DFT results

Compound & Case & Method & Remark & Trap energy above the valence band of 1L WS₂, +2/+1 transition [eV] \\
\hline
V_S with NH added near the interface between amorphous HfO₂ and monolayer WS₂ & within 1L WS₂, 1.5 Å away from interface no. 1 & r2SCAN+rVV10 & one site in one model; one charge is only metastable; the passivant doesn't stay bonded at the defect; includes a wider rearrangement of the stack; the same calculation in HSE06 missed its lab check & -0.38 \\